First-principles data

We ran DFT (PBEsol) on the rhombohedral AlBNSb (112̄0) surface (R3m, #160) (6.8 Å slab) and found that its calculated E_g is 0.32 eV.

We ran DFT (LDA) on the (100) surface of rutile CrO2 (P42/mnm) (4.4 Å film) and found that its E_vac − E_F is 6.01 eV.

We ran DFT (PBEsol) on tetragonal SnHfGe₂O₈ (I4̄m2, #119) and found that its calculated E_g is 2.37 eV.

When monoclinic BiLaBaCl₈ (C2, #5) is calculated with AM05 (remark: doubtful), the m_e* is 1.07 m_e.

We ran DFT (PBE) on the point defect Bi_{Sn} (next to 6 S) in rhombohedral Sn₄S₇Te (R3m, #160) (substitution level 1/8) (remark: doubtful) and found that its net μ_spin per cell is 0.370 μ_B and its largest atomic spin magnetic moment is 0.048 μ_B.

When the point defect Hᵢ× in monoclinic PdTa₂S₆ (C2/m, #12) (27 atoms/cell) is calculated with r²SCAN+rVV10, the density of electronic states g(E) within roughly 0.4 eV on either side of the Fermi level is 0.150 states/eV per atom.

When trigonal Ga₃In₃Sb₅P (P31m, #157) is calculated with PET-OMat-S+D3(BJ) (machine-learned potential), the bulk modulus B_0 is 47 GPa.

When trigonal Mn₈Zr₃Hf (P3m1, #156) is calculated with DFT (PBEsol), the density of electronic states g(E) within roughly 0.4 eV on either side of the Fermi level is 1.266 states/eV per atom, the spin polarisation near the Fermi level is 12.93 %, the largest atomic spin magnetic moment is 0.848 μ_B and the enthalpy of mixing ΔH_mix from the P63/mmc end members ZrMn₂ and HfMn₂ is 0.390 meV per atom.